Calculated properties

* Pd substitutional at the S site of freestanding single-layer 2H-WS$_2$: HSE (remark: such sites, shapes and spins missed their lab check) net spin polarization N_↑ − N_↓ in the 0 charge state 0.0 μ_B, minimum Pd–W distance for defect charge 0 2.66 angstrom, Bader net charge on palladium in charge state 0 -0.23 e, net spin polarization N_↑ − N_↓ in the -1 charge state 1 μ_B, minimum Pd–W distance for defect charge -1 2.63 angstrom, Bader net charge on palladium in charge state -1 -0.26 e
* defect complex of an oxygen vacancy and an added hydrogen atom near the a-SiO$_2$/a-InGaZnO$_4$ heterointerface (model 2), z = 2.1 Å into amorphous InGaZnO$_4$, with z = 0 at interface 2: HSE (remark: one site in one model) net spin polarization N↑ − N↓ in charge state +1 0.00 μ_B, nearest-neighbor distance of the H atom, to In, charge state +1 1.973 angstrom, IAO charge on the hydrogen atom (q = +1) -0.33 e